DFT results

fluorinated C-type (bixbyite) In2O3(111) with 3.4 μ-F per nm², etch step HBr(g) → Br (on 3 In) + H (on 1 O) (HBr splitting its H-Br bond, starting over In and O), in-plane cell area of 1.78 nm² by r2SCAN+rVV10 → ZPE correction to the reaction energy (separated reactants → product) 0.16 eV
the gas-phase abstraction Zn(CH3)2 + H → Zn(CH2)(CH3) + H2 by PBE0-D3(BJ)//ωB97X-D3(BJ) → reaction enthalpy ΔH_r (298 K) -7.6 kJ mol⁻¹
aluminum-doped tetragonal ZrO2 (space group P42/nmc) with Al on 6.25% of its cation sites and compensating vacancies on 1.56% of its O sites, film constrained in plane to the (001) net of the polar phase, biaxially strained by -2%, own lowest-energy orientation, alloy modeled by one Zr30Al2O63 SQS by r2SCAN+rVV10 → mean net Bader charge of Al 2.59 e, mean net Bader charge of Zr 2.69 e, mean net Bader charge of O -1.36 e
In2O3:Mo (Ia-3, 6.25% of In sites, [Mo] = 1.9×10²¹ cm⁻³), ordered array of neutral impurities, 6 nearest-neighbor O, pure host's r2SCAN lattice, local symmetry -3, spin-orbit coupling neglected by LAK on r2SCAN geometries (remark: not checked against measurements; another form is close in energy, and other methods may prefer it; dopant states pin the Fermi level, so the carrier count is an estimate) → spin magnetic moment per dopant atom 2.96 μ_B, atom-resolved magnetic moment M(Mo) 2.46 μ_B, local magnetic moment on the neighbors of Mo 0.07 μ_B
(101) surface of α-cristobalite SiO2 with a single-silanol density of 4.9 nm⁻², Zr atom (in C6H17N2OZr; bonded to 2 N and O, and to 2 O of the surface) of the adsorbed product of the step O-Zr(NEtMe)3* + H2O → O-Zr(NEtMe)2(OH)* + HNEtMe (earlier: Zr(NEtMe)4 binds at O-H and loses NEtMe as HNEtMe), surface coverage 0.61 nm⁻² by r2SCAN ΔSCF on r2SCAN+rVV10 geometries (remark: not checked against measurements; the product may have lower forms; less sure for a transition metal in a compound) → core-level Zr 3d5/2 binding-energy shift (relative to Zr bonded to 4 N in gaseous Zr(NEtMe)4) 1.16 eV, initial-state part of the Zr 3d5/2 shift (relative to Zr bonded to 4 N in gaseous Zr(NEtMe)4) 1.35 eV, final-state (screening) part of the Zr 3d5/2 shift (relative to Zr bonded to 4 N in gaseous Zr(NEtMe)4) -0.19 eV
Ge–Si oxidation by HOCl(aq) in SiGe modeled as the GeH2(SiH3)-SiH3 cluster, one-step oxidation pathway at c_etchant = 1 M, model with 3 additional explicit H₂O by ωB97M-V/C-PCM//B3LYP-D4 (remark: this method missed its lab check; the change with temperature is unreliable; ωB97M-V's barriers for Ge and SiGe are far above those from measured etch rates) → log10 k (Eyring, per bond, k in s⁻¹, 80 °C, 1 M etchant) -6.2
gas-phase dissociative electron attachment e⁻ + SeH(OEt) → Se(OEt)⁻ + H by r2SCAN-D4//ωB97X-D3(BJ) (remark: not checked against measurements) → thermochemical threshold at 0 K 1.13 eV
unsupported 12-cation-layer (010) slab cleaved from ferroelectric o-Hf0.5Zr0.5O2 (Pca21), polar axis: c, ordering: alternate Hf and Zr planes, adsorbates: none by one-shot HSE06 on r2SCAN+rVV10 orbitals and geometries (remark: this method missed its lab check; the k-mesh can miss a band edge) → ionization energy from the bulk VBM averaged over both surfaces 8.38 eV
AlIr in #221, freestanding 0.78-nm-thick (111)-oriented thin film, 9 atomic layers, Al-terminated on both sides, T = 300 K, transport along [10-1] by RPBE on rescaled r2SCAN geometries (remark: not checked against measurements) → G_ball/W 5.87 G₀/nm, Sharvin conductance per unit area 0.578 ×10¹⁵ S/m², ballistic conductance per area normalized to the bulk value 1.80, fraction of bulk conductivity at the same constant scattering time 1.52
TiAl3 (titanium trialuminide) in #139, V_Al–H complex, symmetry-distinct Al site of lowest energy, 2 H–Ti and 2 H–Al contacts, vacancy creation included, H2 gas and elemental Al as reservoirs by r2SCAN+rVV10 on rescaled r2SCAN geometries (remark: not checked against measurements) → solution energy E_sol excluding zero-point energy 2.19 eV, energy of solution corrected for zero-point vibrations using r2SCAN frequencies 2.20 eV
an isolated pair of neutral Y and Ba atoms, lowest electronic state found, relative to the separate atoms by scalar-relativistic LDA (remark: not checked against measurements) → interaction energy ΔE_int at 0.8 Å 623.5 eV, interaction energy ΔE_int at 0.9 Å 401.8 eV, interaction energy ΔE_int at 1 Å 269.3 eV, interaction energy ΔE_int at 1.1 Å 184.1 eV, interaction energy ΔE_int at 1.2 Å 126.7 eV, interaction energy ΔE_int at 1.3 Å 88.03 eV
pristine Cu(111), reaction aniline → C6H6N* + H* (by C-H scission), supercell area of 0.88 nm² by r2SCAN+rVV10 (remark: not checked against measurements) → E(adsorbed products) − E(separated reactants) -0.48 eV
reaction 2 Rh(acac)(CO)2(g) + 11 AlH3(N(CH3)3)(g) → Rh2Al9(s) + 2 AlH2(acac)(g) + 11 N(CH3)3(g) + 4 CO(g) + 29/2 H2(g), acac: acetylacetonate by RPBE//rev-vdW-DF2 (remark: this method missed its lab check, putting depositions too far uphill) → ZPE-uncorrected reaction energy (electronic energies only) -7.23 eV, ΔG at 200 °C with each gas at 1 bar -18.96 eV, ΔG at 300 °C with each gas at 1 bar -21.21 eV, ΔG at 400 °C with each gas at 1 bar -23.48 eV
gas-phase reaction Hf(NMe2)3(O2CH) → HfH(NMe2)3 + CO2 by CCSD(T)//PBE0-D3(BJ) (remark: not checked against measurements) → Δ‡H at 298 K (one step) 189.3 kJ mol⁻¹
OH-covered a-InGaZnO4 with 6.9 OH nm⁻², reaction O-W(NtBu)2(NMe2)* + H2O → O-W(NtBu)2(OH)* + HNMe2 (co-reactant's ligand exchange; following O-H* + W(NtBu)2(NMe2)2 → O-W(NtBu)2(NMe2)* + HNMe2; the grafted W is bonded to one O and one OH of the surface), surface supercell of 1.16 nm² by RPBE//r2SCAN+rVV10 (remark: not checked against measurements; one patch of a glass that a learned potential made) → reactant adsorption energy (negative if bound) -0.30 eV, reaction energy with both reactants and products at infinite separation -0.38 eV, reaction energy from separated reactants to separated products, best site found -0.90 eV, energy change from separated reactants to products still adsorbed on the surface 0.15 eV, desorption energy E_des (gaseous product) -0.53 eV
Lu-doped layered hexagonal AlN (33.3% of cation sites, layers held flat), pinned to the wurtzite polymorph's (0001) surface mesh, biaxial in-plane strain of -2%, cation disorder from a single Al32Lu16N48 SQS by r2SCAN+rVV10 → mean net Bader charge of Al 2.50 e, mean net Bader charge of Lu 1.90 e, mean net Bader charge of N -2.30 e